Computed values

According to B2GP-PLYP-D3(BJ)//ωB97X-D3(BJ), the gas-phase dissociative ionization e⁻ + SiH2(iPr) → SiH2 + iPr⁺ + 2 e⁻ (remark: not checked against measurements) has an Eth (thermochemical, 0 K) of 9.80 eV.
According to CCSD(T)//ωB97X-D3(BJ), the B(OH2) + F⁺ + 2e⁻ channel in the electron ionization of gas-phase BF(OH2) (remark: not checked against measurements; the neutral has a lower form) has an Eth (thermochemical, 0 K) of 24.98 eV.
At the PBE0-D3(BJ)//ωB97X-D3(BJ) level, the reaction Ta(NH2)5(g) + e⁻ → Ta(NH2)4⁻(g) + NH2(g) (remark: not checked against measurements) shows an Eth (thermochemical, 0 K) of 3.88 eV.
At the B2GP-PLYP-D3(BJ)//ωB97X-D3(BJ) level, the gas-phase dissociative electron attachment e⁻ + SnCl2(OtBu) → SnCl(OtBu)⁻ + Cl (remark: not checked against measurements) shows an Eth (thermochemical, 0 K) of 0.69 eV.
According to B2GP-PLYP-D3(BJ)//ωB97X-D3(BJ), the gas-phase DEA reaction MoBr2(CO)4 + e⁻ → MoBr(CO)4 + Br⁻ (remark: not checked against measurements) has an Eth (thermochemical, 0 K) of -0.76 eV.
According to PBE0-D3(BJ)//ωB97X-D3(BJ), the gas-phase ion-pair formation e⁻ + TiCpMe2 → TiCpMe⁺ + CH3⁻ + e⁻ (remark: not checked against measurements) has an Eth (thermochemical, 0 K) of 8.66 eV.
At the ωB97M-V//ωB97X-D3(BJ) level, the gas-phase dissociative ionization e⁻ + HfCp2Br → HfCp2 + Br⁺ + 2 e⁻ (remark: not checked against measurements; a ground state's spin is unsure) shows an Eth (thermochemical, 0 K) of 16.51 eV.
At the PBE0-D3(BJ)//ωB97X-D3(BJ) level, the NH2⁻ + Nb(NH2)2 fragmentation channel in DEA to gaseous Nb(NH2)3 (remark: not checked against measurements) shows an Eth (thermochemical, 0 K) of 3.27 eV.
At the PBE0-D3(BJ)//ωB97X-D3(BJ) level, the gas-phase DEA reaction ZrH2F2 + e⁻ → ZrHF2 + H⁻ (remark: not checked against measurements) shows an Eth (thermochemical, 0 K) of 2.43 eV.
According to PBE0-D3(BJ)//ωB97X-D3(BJ), the gas-phase ion-pair formation e⁻ + C2F3I → CFI⁺ + CF2⁻ + e⁻ (parent molecule: trifluoroiodoethylene) (remark: not checked against measurements) has an Eth (thermochemical, 0 K) of 12.84 eV.
According to B2GP-PLYP-D3(BJ)//ωB97X-D3(BJ), dissociative ionization of gas-phase AsOBr2 by electron impact to give AsBr2⁺ + O + 2e⁻ (remark: not checked against measurements) has an Eth (thermochemical, 0 K) of 11.57 eV.
At the ωB97M-V//ωB97X-D3(BJ) level, the gas-phase ion-pair formation e⁻ + BCl2(OEt) → BCl2⁻ + OEt⁺ (rearranged) + e⁻ (remark: not checked against measurements) shows an Eth (thermochemical, 0 K) of 10.70 eV.
At the CCSD(T)//ωB97X-D3(BJ) level, the CHClCCl + Cl⁺ + 2e⁻ channel in the electron ionization of gas-phase C2HCl3 (parent molecule: trichloroethylene) shows an Eth (thermochemical, 0 K) of 16.68 eV.
At the B2GP-PLYP-D3(BJ)//ωB97X-D3(BJ) level, the gas-phase dissociative ionization e⁻ + InH2Et → InHEt⁺ + H + 2 e⁻ (remark: not checked against measurements) shows an Eth (thermochemical, 0 K) of 9.00 eV.
According to ωB97M-V//ωB97X-D3(BJ), the reaction W(CO)3(NH3)(g) + e⁻ → W(CO)2(NH3)⁻(g) + CO(g) (remark: not checked against measurements) has an Eth (thermochemical, 0 K) of 2.03 eV.
At the PBE0-D3(BJ)//ωB97X-D3(BJ) level, the gas-phase dissociative ionization e⁻ + Ru(CO)3(tBu-dad) → Ru(CO)3⁺ + tBu-dad + 2 e⁻ (tBu-dad: 1,4-di-tert-butyl-1,4-diazabutadiene) (remark: not checked against measurements) shows an Eth (thermochemical, 0 K) of 10.21 eV.
At the r2SCAN-D4//ωB97X-D3(BJ) level, the gas-phase dissociative electron attachment e⁻ + HfI(NMe2) → HfI + NMe2⁻ (remark: not checked against measurements) shows an Eth (thermochemical, 0 K) of 3.74 eV.
At the PBE0-D3(BJ)//ωB97X-D3(BJ) level, the gas-phase dissociative electron attachment e⁻ + 4-ClC6H4NH2 → C6H6N (SMILES Nc1cc[c]cc1) + Cl⁻ (parent molecule: 4-chloroaniline) (remark: not checked against measurements) shows an Eth (thermochemical, 0 K) of 0.67 eV.
At the PBE0-D3(BJ)//ωB97X-D3(BJ) level, the OH⁻ + MoCl5 fragmentation channel in DEA to gaseous MoCl5(OH) (remark: not checked against measurements) shows an Eth (thermochemical, 0 K) of 0.28 eV.
At the B2GP-PLYP-D3(BJ)//ωB97X-D3(BJ) level, the gas-phase dissociative electron attachment e⁻ + SiF2(OEt) → SiF(OEt) + F⁻ (remark: not checked against measurements) shows an Eth (thermochemical, 0 K) of 1.15 eV.
According to B2GP-PLYP-D3(BJ)//ωB97X-D3(BJ), the reaction MoF5Cl(g) + e⁻ → MoF4Cl⁺(g) + F⁻(g) + e⁻ (remark: not checked against measurements) has an Eth (thermochemical, 0 K) of 9.76 eV.
At the ωB97M-V//ωB97X-D3(BJ) level, the gas-phase DEA reaction MoCl(CO) + e⁻ → Mo(CO) + Cl⁻ (remark: not checked against measurements) shows an Eth (thermochemical, 0 K) of 1.32 eV.
At the r2SCAN-D4//ωB97X-D3(BJ) level, the gas-phase DEA reaction PO2Br + e⁻ → PO2 + Br⁻ (remark: not checked against measurements) shows an Eth (thermochemical, 0 K) of -0.49 eV.
According to B2GP-PLYP-D3(BJ)//ωB97X-D3(BJ), dissociative electron capture by gaseous WBr3 to give WBr2⁻ and atomic bromine (remark: not checked against measurements; a ground state's spin is unsure) has an Eth (thermochemical, 0 K) of 1.97 eV.
At the CCSD(T)//ωB97X-D3(BJ) level, the gas-phase ion-pair formation e⁻ + NbO2F → NbO2⁺ + F⁻ + e⁻ (remark: not checked against measurements; some of this molecule's thresholds have a large triples correction) shows an Eth (thermochemical, 0 K) of 10.48 eV.
At the PBE0-D3(BJ)//ωB97X-D3(BJ) level, the reaction InH2(NH2)(g) + e⁻ → InH2⁻(g) + NH2(g) (remark: not checked against measurements) shows an Eth (thermochemical, 0 K) of 1.84 eV.
At the ωB97M-V//ωB97X-D3(BJ) level, the gas-phase ion-pair formation e⁻ + Si(O)Me2 → SiMe2⁺ + O⁻ + e⁻ (remark: not checked against measurements) shows an Eth (thermochemical, 0 K) of 12.80 eV.
According to CCSD(T)//ωB97X-D3(BJ), dissociative electron capture by gaseous SiCl3(NH2) to give SiCl2(NH2)⁻ and atomic chlorine (remark: not checked against measurements) has an Eth (thermochemical, 0 K) of 2.51 eV.
According to B2GP-PLYP-D3(BJ)//ωB97X-D3(BJ), dissociative electron capture by gaseous CoBr2 to give CoBr⁻ and atomic bromine (remark: not checked against measurements; a ground state's spin is unsure) has an Eth (thermochemical, 0 K) of 2.28 eV.
At the CCSD(T)//ωB97X-D3(BJ) level, the HfCl + Cl⁺ + 2e⁻ channel in the electron ionization of gas-phase HfCl2 (remark: not checked against measurements; spin-contaminated) shows an Eth (thermochemical, 0 K) of 18.06 eV.
According to B2GP-PLYP-D3(BJ)//ωB97X-D3(BJ), formation of a rearranged Si(O)H⁺ ion via e⁻ + Si(O)HBr → Si(O)H⁺ + Br + 2e⁻ in the gas phase (remark: not checked against measurements) has an Eth (thermochemical, 0 K) of 10.01 eV.
At the r2SCAN-D4//ωB97X-D3(BJ) level, the gas-phase dissociative ionization e⁻ + AlCl2(NHtBu) → AlCl2⁺ + NHtBu + 2 e⁻ (remark: not checked against measurements) shows an Eth (thermochemical, 0 K) of 11.97 eV.